Crystal  Case  Theory  Remark  Angle between the chain axis and the surface normal [°]
bare Mo(110) surface  ordered monolayer of the carboxylic acid C19H38O2 (R-COOH → RCOO* + ½ H2, R = octadecyl), grafting density 4.77 molecules/nm², 1 per simulation cell  rev-vdW-DF2  this kind of calculation missed its lab check; such tilts were far too large; a carboxylate has bent over, and binds through its carbon too  35